SrGa2Si2 (strontium gallium silicide) [P-3m1] / DFT-PBEsol (remark: doubtful) / direction-averaged ωp: 3.151 eV / free-carrier plasma energy in the ab plane: 3.435 eV
Ba2ScSnO6 [Fm-3m] / DFT (LDA) / formation energy: -2.9 eV per atom